Computed values

Formula, Space group, System, Method, Remark, Result
Li5Mg (11-20) surface, "P-6m2, #187", 9.2 Å film, PBEsol, -, surface energy γ 0.57 J/m²
RbAsO2, "Pbcm, #57", -, HSE06@PBE, -, computed bandgap energy 5.21 eV
K2Au3, Immm, "(100) surface, 4.8 Å film", optB86b-vdW, -, workfunction 3.63 eV
LiCd, "Fd-3m, #227", -, PET-OMAD-S (machine-learned potential), -, heat of formation -0.28 eV per atom
InSb3Se3Te3, Cm, -, PBE+D3(BJ), -, heat of formation -0.22 eV per atom
Si2CGe (100) surface, "Pmn2_1, #31", 6.5 Å film, PBEsol, -, VBM depth below vacuum 4.96 eV
Au2TlGa3, "Fmm2, #42", -, PBE, -, mass density 10.78 g/cc; ⟨d_NN⟩ 2.762 Å; lattice parameter a 5.996 Å; b 9.364 Å; unit-cell parameter c 8.863 Å; average nearest-neighbor distance around Tl (CN = 15) 3.343 Å
ordered In0.5Ga0.5As0.5Sb0.5, "P3m1, #156", "Pb-on-Ga substitution, 1 in 9", PBE, -, substitution energy 0.66 eV
Mg6AsP3, R-3m, -, PBEsol, -, mass density 2.381 g/cc; ⟨d_NN⟩ 2.593 Å; lattice parameter a 8.585 Å; unit-cell parameter c 10.28 Å; average nearest-neighbor distance around P (CN = 6) 2.593 Å; average nearest-neighbor distance around As (CN = 6) 2.662 Å
TiWO5, Pmn21, -, PET-OMat-S (machine-learned potential), without LO-TO splitting, top zone-centre optical mode 944 cm⁻¹
MoSeTe, "C2/m, #12", "two-dimensional crystal, 1 layer", rev-vdW-DF2, -, electron affinity 4.07 eV
W2CO (11-20) surface, "P3m1, #156", 4.4 Å film, PBEsol, doubtful, D(E) averaged from about 0.2 eV below to about 0.2 eV above E_F 0.326 states/eV per atom